Simulation summary

formula	symmetry	case	method	computed band gap [eV]	experiment
Mo1 S1 Te1	Cm	+3% uniaxial strain along [001]	GW (G₀W₀@PBEsol)	0.82	-
KLaSn2O6	I-42m	-0.75% biaxial strain in the (001) plane	DFT-PBEsol	1.80	-
CsCl-type PdMn	-	-1.5% biaxial strain in the (110) plane	DFT (LDA)	0.00	unstrained PdMn (P4/mmm): band gap 0 eV (metallic, no gap)
Hf1 O6 Pb2 Ti1	Pmm2	-	hybrid DFT (HSE06)	3.51	-
Ge1 O8 Si3	Immm	-4.5% uniaxial strain along [010], other dimensions held	r2SCAN+D3(BJ)	4.98	-
H1 Na1 O5 Sn2	Cm	-	DFT-PBE	0.00	-
Ge1 I2 La2	R-3m	-	hybrid DFT (HSE06)	0.57	-
fluorite-type cobalt disilicide	-	+2% uniaxial strain along [111]	DFT-PBE	0.00	-
Ge3Si3N8	Pm	-1% uniaxial strain along [001]	DFT-PBE	3.15	-
Ba3 O9 Sr1 Ta2	P-3m1	-	DFT-PBE	3.57	-
cubic strontium titanate	Pm-3m	-	HSEsol	3.27	band gap 3.3 eV (perovskite)
beta-GaSe	P63/mmc	+2.25% shear strain between [1-100] and [0001]	HSE06@PBE	1.59	unstrained GaSe (hexagonal, P63/mmc): band gap 2.09 eV